hexagonal AgAs2AuBa2 [P-6m2], neutral Ag monovacancy, 24-atom supercell by DFT-HSE06 -> density of states N(E) averaged over approximately EF ± 0.4 eV 0.177 states/eV per atom
tetragonal BaIn3Zn [I4mm], neutral interstitial B atom, 25-atom supercell by DFT-r2SCAN -> largest displacement magnitude among host-lattice atoms 0.824 Å
MgCd3Hg4Te8 [Pm], neutral Te vacancy (site 6 of 8), 32-atom cell, from the pure elements by mBEEF (remark: doubtful: it includes the strain energy of another functional's geometry) -> formation energy E_f 2.14 eV
monoclinic Ag3S2SbSe2 [C2], Br at the S position, 1 in every 8 substituted by DFT-r2SCAN -> average bond length at the dopant site (4 nearest neighbors) 2.907 Å, change in average atomic volume 1.162 %
Au2Cu3, thin film exposing the (001) face, approx. thickness 15 Å, Pd instead of the outermost Au by DFT-HSE06 -> computed bandgap energy 0.00 eV
orthorhombic Ag2Al2Cu(010) slab [Imm2], t_film = 5.6 Å by r2SCAN+SOC -> vacuum work function 4.22 eV
orthorhombic O5RbSr2Ta(010) slab [Immm], t_film = 12.5 Å by HSE12s -> computed direct band gap 3.234 eV
Al3Nb5, thin film exposing the (101) face, approx. thickness 11 Å, Ta instead of the outermost Nb by DFT-PBEsol -> vacuum work function 4.41 eV
hexagonal RhSnZr [P-62c], Ir at the Rh position (9-fold site), 1 in every 12 substituted by r2SCAN+SOC (remark: doubtful: it includes the strain energy of another functional's geometry) -> substitution energy 0.20 eV
Ga8Se3S5 [P3m1], neutral Se vacancy (site 2 of 3), 48-atom cell, from the pure elements by r2SCAN+D3(BJ) -> formation energy E_f 2.81 eV
tetragonal Ni9SbSi2 [P4/mmm], Co at the Ni position (site 2 of 4), x_Co = 11.1% by PBEsol+DMFT -> largest persistent d-electron local moment in the paramagnet 0.320 Bohr magnetons, instantaneous d-shell moment (maximum over sites) 1.428 Bohr magnetons
tetragonal BiBrO [P4/nmm], neutral Br monovacancy, 24-atom supercell by HSEsol (remark: doubtful) -> total magnetic moment per cell 0.250 Bohr magnetons, largest atomic spin magnetic moment 0.015 Bohr magnetons
trigonal Pb2Se5Sn4Te [P3m1], Au at the Sn position (site 2 of 4), 1 in every 12 substituted by DFT-HSE06 -> computed largest spacing between adjacent energy levels near the Fermi level 0.467 eV, computed energy gap between occupied and unoccupied states 0.000 eV
NbVB [I4/mmm], (100) surface, 9.9 Å film by DFT-HSE06 -> vacuum work function 3.91 eV
monoclinic MgNb3O8 [Cm], Cl at the O position (site 2 of 8), x_Cl = 6.25% by vdW-DF-C09 -> density of states N(E) averaged over approximately EF ± 0.4 eV 0.426 states/eV per atom
monoclinic K2PtTe2 [C2/m], P at the Te position, 1 in every 14 substituted by DFT-r2SCAN -> total magnetic moment per cell 1 Bohr magnetons, largest atomic spin magnetic moment 0.295 Bohr magnetons
NbTa2, thin film exposing the (10-10) face, ~12 Å slab cut parallel to the {211} planes of the cubic parent structure by SCAN+rVV10 -> vacuum work function 3.97 eV
Y2BiO2 [I4/mmm], Mn substituting for Bi, 1 in 5 by DFT-PBEsol -> unit-cell parameter a 3.849 Å, lattice constant c 13.27 Å, average bond length at the dopant site (20 nearest neighbors) 3.638 Å, change in average atomic volume 0.164 %
tetragonal GeS2 [P4_2/nmc], Mn at the Ge position, 1 in every 8 substituted by HSE06+D3(BJ) -> computed largest spacing between adjacent energy levels near the Fermi level 1.065 eV, computed energy gap between occupied and unoccupied states 0.000 eV, total magnetic moment per cell 3 Bohr magnetons, largest atomic spin magnetic moment 3.979 Bohr magnetons [measured: undoped GeS2 (phase not stated): band gap = 3.4 eV]
Pb4SeTe3 [P-1] by DFT (LDA) (remark: doubtful) -> electron band mass 0.11 mₑ
Si2GeSn [P-3m1] by DFT-PBEsol -> density of states N(E) averaged over approximately EF ± 0.4 eV 0.074 states/eV per atom
tetragonal Ni3PdSn4Sr2 [P-4m2], neutral Sr monovacancy, 30-atom supercell by DFT-r2SCAN -> density of states N(E) averaged over approximately EF ± 0.4 eV 0.603 states/eV per atom
Ag2TeI4 [I4/m] by r2SCAN+rVV10 -> computed bandgap energy 1.85 eV
monoclinic As3S2TeY6 [C2/m], neutral S monovacancy, 36-atom supercell by DFT (LDA) -> density of states N(E) averaged over approximately EF ± 0.4 eV 0.357 states/eV per atom